DFT results

compound  symmetry  method  result
Mg$_{4}$Ag  R$\bar{3}$m, #166  r2SCAN  Bader partial charge averaged over Mg sites 0.43 e; Bader partial charge averaged over Ag sites -1.73 e
Rb$_{2}$PbZnO$_{4}$  I$\bar{4}$, #82  r2SCAN  Bader partial charge averaged over Rb sites 0.84 e; Bader partial charge averaged over Pb sites 1.86 e; Bader partial charge averaged over Zn sites 1.30 e; Bader partial charge averaged over O sites -1.21 e
K3 Mg2 S6 U1  C2/m  r2SCAN  Bader partial charge averaged over K sites 0.80 e; Bader partial charge averaged over Mg sites 1.71 e; Bader partial charge averaged over U sites 2.22 e; Bader partial charge averaged over S sites -1.34 e
Na8Mn4O11  P1  r²SCAN+U  Bader partial charge averaged over Na sites 0.85 e; Bader partial charge averaged over Mn sites 1.82 e; Bader partial charge averaged over O sites -1.28 e
Ni5GeB  P4/mmm  r2SCAN  Bader partial charge averaged over Ni sites 0.01 e; Bader partial charge averaged over Ge sites 0.23 e; Bader partial charge averaged over B sites -0.28 e
V$_{3}$Ir$_{3}$Pt$_{2}$  Immm, #71  r2SCAN  Bader partial charge averaged over V sites 1.23 e; Bader partial charge averaged over Ir sites -0.86 e; Bader partial charge averaged over Pt sites -0.54 e
ZnAl  R$\bar{3}$m, #166  r2SCAN  Bader partial charge averaged over Zn sites -0.42 e; Bader partial charge averaged over Al sites 0.42 e
VSiTe$_{3}$  P$\bar{1}$, #2  r²SCAN+rVV10  Bader partial charge averaged over V sites 1.17 e; Bader partial charge averaged over Si sites 0.67 e; Bader partial charge averaged over Te sites -0.61 e